{"compound": "Sb2SeTe2", "space_group": "R3m", "system": "sheet, 1-layer", "method": "PET-OMat-S (machine-learned potential)", "remark": "doubtful: it includes the strain energy of another functional's geometry", "formation enthalpy [eV per atom]": -0.15}
{"compound": "MnPS3", "space_group": "C2/m", "method": "rev-vdW-DF2", "theoretical largest Eg near the Fermi energy [eV]": 0.930, "theoretical highest occupied to lowest unoccupied eigenvalue gap [eV]": 0.930, "measured": "optical gap 3.0 eV (monoclinic)"}
{"compound": "HfSe4Ti", "space_group": "C2/m", "system": "sheet, 1-layer", "method": "GGA-PBEsol", "remark": "doubtful", "D(E) averaged from about 0.2 eV below to about 0.2 eV above EF [states/eV per atom]": 0.176}
{"compound": "MgZn2O3", "space_group": "Cm", "system": "Y substituting for Mg (site 1 of 2), 1 in 6", "method": "GGA-PBEsol", "unit cell dimension a [angstrom]": 11.79, "unit cell dimension b [angstrom]": 3.310, "c [angstrom]": 7.684, "mean dopant-site bond length (CN = 4) [angstrom]": 2.137, "relative change in volume per atom [%]": 2.982}
{"compound": "AlGaO3", "space_group": "Cm", "system": "P_O defect (next to 1 Al and 2 Ga), P doping level: 16.7%", "method": "GGA-PBEsol", "theoretical highest occupied to lowest unoccupied eigenvalue gap [eV]": 0.000}
{"compound": "(001)-oriented C54 Si2Ti surface", "space_group": "Fddd", "system": "10.7 Å thick film", "method": "r²SCAN", "workfunction [eV]": 3.66, "measured": "Si2Ti (Fddd): work function 3.95 eV"}
{"compound": "half-Heusler CoSnV", "method": "GGA-PBE", "remark": "doubtful", "low-frequency dielectric constant": 50.1}
{"compound": "2H-CuAlO2", "space_group": "P63/mmc", "system": "(11-20) surface, 4.3 Å film", "method": "GGA-PBEsol", "valence band maximum below the vacuum level [eV]": 4.60}
{"compound": "BiCl6Li", "space_group": "R-3", "system": "Na_Li defect, 1/4 substitution", "method": "HSE06@PBE", "theoretical largest Eg near the Fermi energy [eV]": 4.643, "theoretical highest occupied to lowest unoccupied eigenvalue gap [eV]": 1.809}
{"compound": "C3HfNbTa", "space_group": "Imm2", "method": "PET-MAD-S 1.6 (machine-learned potential)", "compression modulus [GPa]": 257}
{"compound": "MoGeSi", "space_group": "I4mm", "system": "Nb substituting for Mo, 1 in 9", "method": "GGA-PBE", "D(E) averaged from about 0.4 eV below to about 0.4 eV above EF [states/eV per atom]": 0.217}
{"compound": "Ge2Si", "space_group": "I-4m2", "method": "revPBE", "remark": "doubtful: it includes the strain energy of another functional's geometry", "formation enthalpy [eV per atom]": 0.03}
{"compound": "Br2CsO2Rb5", "space_group": "I4/mmm", "method": "MACE-MPA-0 (machine-learned potential)", "formation enthalpy [eV per atom]": -1.37}
{"compound": "CdSe", "system": "(10-10) film, ≈11 Å thick, Se → Te substitution at the outermost Se sites", "method": "GGA-PBEsol", "conduction band minimum below the vacuum level [eV]": 4.24}
{"compound": "(100)-oriented Al2NiPt surface", "space_group": "Pmn2_1", "system": "6.2 Å thick film", "method": "LDA", "theoretical band-gap energy [eV]": 0.00}
{"compound": "Mo2Ta3W", "space_group": "Amm2", "system": "Ag_Mo defect (14-fold site), Ag doping level: 25%", "method": "GGA-PBE", "D(E) averaged from about 0.4 eV below to about 0.4 eV above EF [states/eV per atom]": 0.797}
{"compound": "As5GaIn4", "space_group": "R3m", "system": "Te_As defect (site 3 of 5), 1/20 substitution", "method": "revTPSS", "remark": "doubtful: it includes the strain energy of another functional's geometry", "ΔE_sub [eV]": 0.18}
{"compound": "Sn3N4", "space_group": "I41/amd", "method": "LDA", "theoretical largest Eg near the Fermi energy [eV]": 0.699, "theoretical highest occupied to lowest unoccupied eigenvalue gap [eV]": 0.699, "measured": "Sn3N4 (γ, spinel, Fd-3m): band gap 1.55 eV"}
{"compound": "Ti2Ni2GeSi", "space_group": "Pmn21", "system": "(100) surface, 7.4 Å film", "method": "GGA-PBE", "D(E) averaged from about 0.2 eV below to about 0.2 eV above EF [states/eV per atom]": 1.068}
{"compound": "HfSiV", "space_group": "P4/nmm", "system": "Ge_Si defect, 1/8 substitution", "method": "r²SCAN", "D(E) averaged from about 0.4 eV below to about 0.4 eV above EF [states/eV per atom]": 0.440}
{"compound": "Al2SSe", "space_group": "P6_3mc", "system": "sheet, 1-layer", "method": "HSE", "theoretical band-gap energy [eV]": 2.87}
{"compound": "AsGa4P3", "space_group": "Amm2", "method": "GGA-PBEsol", "unit cell dimension a [angstrom]": 3.883, "unit cell dimension b [angstrom]": 7.767, "c [angstrom]": 10.98, "density [g/cm³]": 4.481, "average nearest-neighbor distance ⟨dNN⟩ [angstrom]": 2.364, "average nearest-neighbor distance around Ga (CN = 4) [angstrom]": 2.378}
{"compound": "In3NP2", "space_group": "P3m1", "method": "PET-OMAD-S (machine-learned potential)", "volume [Å^3/atom]": 21.9}
{"compound": "PtS2", "system": "Al_Pt defect in a sheet, Al doping level: 8.33%", "method": "GGA-PBE", "remark": "doubtful: the moment doesn't fit the electron count, so bands are partly filled on this k-mesh", "theoretical largest Eg near the Fermi energy [eV]": 1.732, "theoretical highest occupied to lowest unoccupied eigenvalue gap [eV]": 0.000}